Computed values

2H-GaS, [1-100]–[0001] shear strain: +2.4% | LDA | strain energy 0.466 meV/atom | σ_shear 0.296 GPa
Sn3Ge8Pb in P3m1, -0.75% biaxial strain in the (11-20) plane | r2SCAN | strain energy 1.263 meV/atom | mean in-plane stress (negative in compression) -0.996 GPa
CsInBr2 in R-3m, +1.5% biaxial strain in the (0001) plane | rev-vdW-DF2 | strain energy 0.740 meV/atom | mean in-plane stress (negative in compression) 0.177 GPa
Ba4SrTe5 in R-3m, +2.4% [0001] uniaxial strain | MS-PBEl | strain energy 2.526 meV/atom | uniaxial stress σ (positive in tension) 0.812 GPa
RbKZnSn in P21/m, +3.6% biaxial strain in the (001) plane | PBEsol | strain energy 3.916 meV/atom | mean in-plane stress (negative in compression) 0.474 GPa
ZnSiN2 in R-3m, +0.5% [11-20] uniaxial strain | r2SCAN | strain energy 0.312 meV/atom | uniaxial stress σ (positive in tension) 2.445 GPa
SiN2 in Pa-3, +1.5% uniaxial strain along [110] | PBEsol | strain energy 3.944 meV/atom | uniaxial stress σ (positive in tension) 11.39 GPa
Rb4Li2BiSb in Amm2, -3% uniaxial strain along [001] | PBEsol | strain energy 1.874 meV/atom | uniaxial stress σ (positive in tension) -0.505 GPa
Pb2Hg4Se3S3 in P1, +1% (001) biaxial strain | PET-OMAD-S (machine-learned potential) | strain energy 0.209 meV/atom | mean in-plane stress (negative in compression) 0.111 GPa
Cs5H3F2 in C2/m, -1.2% (001) biaxial strain | LDA | strain energy 0.950 meV/atom | mean in-plane stress (negative in compression) -0.492 GPa
Sc3GaAlN5 in R3m, +3% [0001] uniaxial strain | r2SCAN | strain energy 10.07 meV/atom | uniaxial stress σ (positive in tension) 8.334 GPa
LiLuNiSn in F-43m, +1% (001) biaxial strain | LDA | strain energy 1.949 meV/atom | mean in-plane stress (negative in compression) 1.961 GPa
ScGaAl2N4 in P-42m, +1% biaxial strain in the (001) plane | SCAN+rVV10 | strain energy 1.510 meV/atom | mean in-plane stress (negative in compression) 2.004 GPa
MgHg3S4 in P3m1, [1-100]–[0001] shear strain: +2.25% | OFR2 | strain energy 0.500 meV/atom | σ_shear 0.283 GPa
TaNbBi2 in Pmm2, -2% (010) biaxial strain | rev-vdW-DF2 | strain energy 6.345 meV/atom | mean in-plane stress (negative in compression) -2.292 GPa
NaYSeTe in I2_12_12_1, +1.6% (001) biaxial strain | PET-MAD-S 1.6 (machine-learned potential) | strain energy 3.268 meV/atom | mean in-plane stress (negative in compression) 1.000 GPa
MgLu2GeO6 in R3, +2.4% biaxial strain in the (0001) plane | SevenNet-0 (machine-learned potential) | strain energy 13.99 meV/atom | mean in-plane stress (negative in compression) 7.996 GPa
AlNbO4 in P2/c, +2% biaxial strain in the (100) plane | PET-MAD-S 1.6+D3(BJ) (machine-learned potential) | strain energy 7.518 meV/atom | mean in-plane stress (negative in compression) 6.077 GPa
delta′-Ti2N in I41/amd, -1% biaxial strain in the (001) plane | GFN1-xTB (tight binding) | strain energy 1.630 meV/atom | mean in-plane stress (negative in compression) -2.303 GPa
CsCl-type MnPd, -2.4% (001) biaxial strain | TM (remark: not the ground state; doubtful) | strain energy 3.142 meV/atom
InGaS2 in R3m, -2% biaxial strain in the (0001) plane | r2SCAN+D3(BJ) | strain energy 7.936 meV/atom | mean in-plane stress (negative in compression) -2.661 GPa
KCuCl2 in I-42d, biaxially strained by +1.5% in the (001) plane, cell otherwise fixed | r2SCAN+D4 | strain energy 2.740 meV/atom | mean in-plane stress (negative in compression) 1.186 GPa
CuBC4N4 in P-43m, biaxially strained by -2.4% in the (001) plane, cell otherwise fixed | r2SCAN+D4 | strain energy 8.540 meV/atom | mean in-plane stress (negative in compression) -3.891 GPa
NiCu2In4 in R-3m, +3% (0001) biaxial strain | PET-MAD-S 1.6 (machine-learned potential) | strain energy 9.729 meV/atom | mean in-plane stress (negative in compression) 2.635 GPa
Ba3SrTa2O9 in P-3m1, biaxially strained by +2.4% in the (10-10) plane, cell otherwise fixed | PET-OMat-S (machine-learned potential) | strain energy 10.71 meV/atom | mean in-plane stress (negative in compression) 4.128 GPa
Pb2TiNbO6 in P4/mmm, biaxially strained by +2% in the (001) plane, cell otherwise fixed | CHGNet 0.3.0 (machine-learned potential) | strain energy 13.13 meV/atom | mean in-plane stress (negative in compression) 7.446 GPa
MgZnSe2 in P-4m2, biaxially strained by +2.25% in the (001) plane, cell otherwise fixed | mBEEF | strain energy 11.79 meV/atom | mean in-plane stress (negative in compression) 2.905 GPa
Rb3BAs2 in C2/c, [001]–[010] shear strain: +5.4% | SevenNet-0 (machine-learned potential) (remark: doubtful: it relaxed to a cell whose proportions differ from the given one's by over 8%) | strain energy 1.735 meV/atom | σ_shear 0.280 GPa
Al2BP3 in P3m1, +3% [0001] uniaxial strain | PBEsol | strain energy 9.952 meV/atom | uniaxial stress σ (positive in tension) 6.146 GPa
vacancy-ordered double perovskite Rb2SnCl6, -1% [001] uniaxial strain | r2SCAN | strain energy 0.136 meV/atom | uniaxial stress σ (positive in tension) -0.152 GPa
LiNbO3-type ZnTiO3, biaxially strained by +3% in the (0001) plane, cell otherwise fixed | r2SCAN | strain energy 27.13 meV/atom | mean in-plane stress (negative in compression) 13.13 GPa
Cu3Au-type CrPt3, -1.5% (001) biaxial strain | PET-OMat-S (machine-learned potential) | strain energy 5.873 meV/atom | mean in-plane stress (negative in compression) -4.332 GPa